Simulation summary

The reaction [C2H5O]* + MoO2Cl2 → Cl* + [C2H5O]MoO2Cl at a full inhibitor layer of ethanol (bound by EtOH → C2H5O* + ½ H2; 6.7 per nm²) on pristine (100) surface of TiN (1.78 nm² supercell, gas pressure 10 Pa) was studied in transition-state theory on r2SCAN+rVV10 (remark: not checked against measurements; with estimated vibrations), where its log10 of the reverse rate constant in s⁻¹ at 400 °C equals 9.8 and its log10 of the reaction probability at 400 °C equals -12.0.